Computed values

triclinic Pr2(C2O4)(HPO3)2·4H2O (space group P-1) by DFT (r2SCAN) => Pr-projected mean phonon frequency 144 cm^-1, H-projected mean phonon frequency 1629 cm^-1, C-projected mean phonon frequency 969 cm^-1, P-projected mean phonon frequency 582 cm^-1, O-projected mean phonon frequency 447 cm^-1